## FeIr3 (I4/mmm, tetragonal)
DFT-r2SCAN results
saturation magnetization: 0.75 T
magnitude of the spin polarisation of the Fermi-level density of states: 1 %
min(E_non-FM) − EFM: 5 meV per magnetic atom

## Sr10MnRu4O20 (I4/m, tetragonal), neutral O vacancy (V_O), O-rich
DFT-r2SCAN results
E_form: 3.58 eV

## Ni4Al (P4/mmm, tetragonal)
DFT-r2SCAN results
modulus of elasticity in shear: 102 GPa
Young's modulus E: 263 GPa

## Cs3In2I7 (I4/mmm)
DFT-HSE06 results
computed VBM–CBM gap: 0.00 eV

## KNaMg2Si4O10F2 (C2, monoclinic)
DFT-HSE06 results
computed minimum direct band gap: 7.33 eV

## β-ZnC2O4
DFT-r2SCAN results
modulus of elasticity in shear: 35 GPa
Young's modulus E: 87 GPa

## CuGaSeS (Cc, monoclinic)
DFT-r2SCAN results
bulk modulus B: 77 GPa

## MgCdSi2P4 (I-4, tetragonal)
derived from HSE06, and from the study of doping limits (r2SCAN, against HSE06's band edges) results
doping-limit window width: 2.07 eV